* the reaction Ir(cyclo[CCH2CH2CHCHCH2CH2CH])* → Ir* + cyclo[CCH2CH2CHCHCH2CH2CH]* on Ir(211) precovered with 3.7 O per nm², 1.09 nm² cell: harmonic transition-state theory on RPBE//rev-vdW-DF2 (remark: no saddle, and the path may rise further) log10 of the forward rate constant in s⁻¹ (200 °C) -18.6, log10 of the forward rate constant in s⁻¹ (300 °C) -13.2, log10 of the forward rate constant in s⁻¹ (400 °C) -9.3, log10 of the backward rate constant in s⁻¹ (300 °C, per site at unit coverages) -0.8
* SiBrI3* ⟶ SiBrI2* + I* on the Si-terminated ZrSi2(021) surface (c < a < b): harmonic transition-state theory on RPBE//rev-vdW-DF2 (remark: an adsorbed state has a lower form, perhaps behind a barrier; no saddle, as the path falls straight to the products; the reactant is unbound in this method, so this means little) log10 of the forward rate constant in s⁻¹ (200 °C) 13.0, log10 of the forward rate constant in s⁻¹ (300 °C) 13.1, log10 of the forward rate constant in s⁻¹ (400 °C) 13.1
* AlH(CH3)2_ads → Al(CH3)2_ads + H_ads on aluminum-terminated Ni2Al3(10-11): harmonic transition-state theory on rev-vdW-DF2 (remark: this method missed its lab check on barriers) log10 of the forward rate constant in s⁻¹ (200 °C) 6.3, log10 of the forward rate constant in s⁻¹ (300 °C) 7.3, log10 of the forward rate constant in s⁻¹ (400 °C) 8.0, log10 of the backward rate constant in s⁻¹ (300 °C, per site at unit coverages) 8.0, log10 of the reaction probability per collision from the gas (300 °C) 0.0
* dissociation of adsorbed SiHCl3 into SiHCl2* and Cl* on the Co/Si-terminated (100) surface of CoSi at a Cp precoverage of 1.9 nm⁻², 1.56 nm² of surface per periodic cell: harmonic transition-state theory on optB88-vdW//rev-vdW-DF2 (remark: the same calculation in rev-vdW-DF2 missed its lab check on clean surfaces' barriers; DFT didn't follow the whole path) log10 of the forward rate constant in s⁻¹ (200 °C) 8.9, log10 of the forward rate constant in s⁻¹ (300 °C) 9.5, log10 of the forward rate constant in s⁻¹ (400 °C) 9.9, log10 of the backward rate constant in s⁻¹ (300 °C, per site at unit coverages) -0.9
* the reaction Ru(Me-amd)2(CO)2* + O* → Ru(CH3NC(CH3)NCH2)(Me-amd)(CO)2* + OH* on Ru(0001) precovered with 7.5 O per nm², 1.59 nm² cell, Me-amd: N,N'-dimethylacetamidinate: harmonic transition-state theory on optB88-vdW//rev-vdW-DF2 (remark: the same calculation in rev-vdW-DF2 missed its lab check on clean surfaces' barriers; may be too fast, as any rise to the separated fragments isn't counted) log10 of the forward rate constant in s⁻¹ (200 °C, per site at unit coverages) -4.3, log10 of the forward rate constant in s⁻¹ (300 °C, per site at unit coverages) -1.4, log10 of the forward rate constant in s⁻¹ (400 °C, per site at unit coverages) 0.7
* the reaction Al(N(CH3)2)* + H* → Al* + HN(CH3)2* on Al/Ru-terminated RuAl(110): harmonic transition-state theory on r2SCAN+rVV10//rev-vdW-DF2 (remark: the same calculation in rev-vdW-DF2 missed its lab check on barriers; the saddle is only one stage's, and another may be higher; DFT didn't follow the whole path; the slab's lower magnetic state isn't used) log10 of the forward rate constant in s⁻¹ (200 °C, per site at unit coverages) -3.1, log10 of the forward rate constant in s⁻¹ (300 °C, per site at unit coverages) -0.4, log10 of the forward rate constant in s⁻¹ (400 °C, per site at unit coverages) 1.5, log10 of the backward rate constant in s⁻¹ (300 °C, per site at unit coverages) 6.1
* the reaction CH3C(C)NCCHN* → CH3C(C)NC* + HCN* on Al/Co-terminated CoAl(110) precovered with 3.3 AlCl per nm², 0.91 nm² cell: harmonic transition-state theory on optB88-vdW//rev-vdW-DF2 (remark: the same calculation in rev-vdW-DF2 missed its lab check on clean surfaces' barriers; the barrier may be too high, as the path starts above the reactants' lowest state) log10 of the forward rate constant in s⁻¹ (200 °C) 0.2, log10 of the forward rate constant in s⁻¹ (300 °C) 2.6, log10 of the forward rate constant in s⁻¹ (400 °C) 4.3, log10 of the backward rate constant in s⁻¹ (300 °C, per site at unit coverages) -5.2
* reaction Cu(P(CH3)3)(Cp)* → Cu(Cp)* + P(CH3)3* on Al/Cu-terminated η2-CuAl(001) (axes b < c < a): harmonic transition-state theory on optB88-vdW//rev-vdW-DF2 (remark: the same calculation in rev-vdW-DF2 missed its lab check on barriers) log10 of the forward rate constant in s⁻¹ (200 °C) 11.4, log10 of the forward rate constant in s⁻¹ (300 °C) 11.6, log10 of the forward rate constant in s⁻¹ (400 °C) 11.7, log10 of the backward rate constant in s⁻¹ (300 °C, per site at unit coverages) 6.5, log10 of the reaction probability per collision from the gas (300 °C) 0.0
* decomposition of adsorbed SiOC(CF3)(CHC(CF3)(O)) to adsorbed hexafluoroacetylacetonate and an adsorbed silicon atom on Rh(100), hfac: hexafluoroacetylacetonate: harmonic transition-state theory on optB88-vdW//rev-vdW-DF2 (remark: the same calculation in rev-vdW-DF2 missed its lab check on barriers; the barrier may be too low, as DFT didn't follow the whole path) log10 of the forward rate constant in s⁻¹ (200 °C) 7.8, log10 of the forward rate constant in s⁻¹ (300 °C) 8.7, log10 of the forward rate constant in s⁻¹ (400 °C) 9.4, log10 of the backward rate constant in s⁻¹ (300 °C, per site at unit coverages) 5.7
* reaction Ni(CH2CHCH2)(Cp)* → Ni(CH2CHCH2)* + (Cp)* on Si-terminated NiSi2(111) precovered with 15.6 Ni per nm², 1.15 nm² of surface per periodic cell: harmonic transition-state theory on optB88-vdW//rev-vdW-DF2 (remark: the same calculation in rev-vdW-DF2 missed its lab check on clean surfaces' barriers; close to its periodic image, so may depend on the cell's size; may be too fast, as any rise to the separated fragments isn't counted) log10 of the forward rate constant in s⁻¹ (200 °C) 12.2, log10 of the forward rate constant in s⁻¹ (300 °C) 12.4, log10 of the forward rate constant in s⁻¹ (400 °C) 12.6, log10 of the reaction probability per collision from the gas (300 °C) 0.0
* dissociation of adsorbed SiHCl3 into adsorbed SiHCl2 and Cl on the F-covered, Si-terminated NbSi2(10-12) surface (16.3 F nm⁻²), 1.53 nm² of surface per periodic cell: harmonic transition-state theory on optB88-vdW//rev-vdW-DF2 (remark: the same calculation in rev-vdW-DF2 missed its lab check on clean surfaces' barriers; the surface itself rearranges; the layer has a lower arrangement that the search missed; the barrier may be too high, as the path starts above the reactants' lowest state; the layer rearranges into a higher form than its reference, and a lower one may exist; may include a further rebuilding of the surface) log10 of the forward rate constant in s⁻¹ (200 °C) -35.0, log10 of the forward rate constant in s⁻¹ (300 °C) -26.9, log10 of the forward rate constant in s⁻¹ (400 °C) -21.2
* CH3CH2CH2* → CH3CHCH2* + H* step on the (101) face of Al/Cu-terminated θ-CuAl2: harmonic transition-state theory on optB88-vdW//rev-vdW-DF2 (remark: the same calculation in rev-vdW-DF2 missed its lab check on barriers) log10 of the forward rate constant in s⁻¹ (200 °C) 0.6, log10 of the forward rate constant in s⁻¹ (300 °C) 2.7, log10 of the forward rate constant in s⁻¹ (400 °C) 4.2, log10 of the backward rate constant in s⁻¹ (300 °C, per site at unit coverages) 8.0